Calculated properties

Within r2SCAN ΔSCF on r2SCAN+rVV10 geometries, a C atom (in C11H19O2; bonded to 3 H and C; one of 6 alike) of reacted 2,2,6,6-tetramethyl-3,5-heptanedione (enol) (split into C11H19O2 (on Hf) and H (on O)) on hydroxylated monoclinic HfO2(-111), with 2.3 terminal OH and 2.3 bridging OH per nm² (coverage 0.57 per nm²) (remark: its lab check passed, but had no case like this; other products may be lower) is found to have a C 1s core ionization energy (relative to the vacuum level of the surface with no adsorbate, calibrated using one experimental peak) of 289.91 eV.